Calculated properties

CuNbO3 (C2/m), -2% biaxial strain in the (001) plane by r2SCANh → calculated bandgap 2.11 eV; vs lab value: unstrained CuNbO3 (monoclinic, C2/m): band gap 2.0 eV
Ta5Ni (C2/m) by HSE12s → calculated bandgap 0.00 eV